HSE06 run on hexagonal chromium disilicide finished: calculated electronic band gap = 1.38 eV; vs lab value: band gap = 0.35 eV (C40, thermal gap, resistivity and Hall effect)
r²SCAN run on tetragonal Cs2ScCl5 (space group P4/mmm) (remark: without LO-TO splitting) finished: maximum zone-center phonon frequency (no LO-TO splitting) = 311 cm-1
PET-OMAD-S (machine-learned potential) run on rhombohedral In2Al3N3P2 (space group R3m) finished: formation energy per atom = -0.41 eV/atom
HSE06 run on orthorhombic PbCdSe2 (space group Pmc2_1) finished: calculated electronic band gap = 2.03 eV
r²SCAN run on rhombohedral In3Ga2As4Sb (space group R3m), +1% biaxial strain parallel to (0001) finished: lowest zone-center optical phonon frequency (negative if imaginary) = 30.12 cm-1
rev-vdW-DF2 run on orthorhombic Sr6Cu2AuBi3 (space group Immm) finished: volume = 31.7 Å³ per atom
LDA run on trigonal SrMg2H6 (space group P-31m), -2.25% biaxial strain parallel to (11-20) finished: lowest zone-center optical phonon frequency (negative if imaginary) = -97.76 cm-1
r²SCAN run on orthorhombic RuRh5 (space group Cmmm) finished: theoretical density = 12.46 g/cm3, mean nearest-neighbor separation = 2.663 Å, unit-cell parameter a = 3.792 Å, b-axis length = 11.40 Å, lattice constant c = 3.797 Å, average distance from the Rh site to its 12 nearest neighbors = 2.687 Å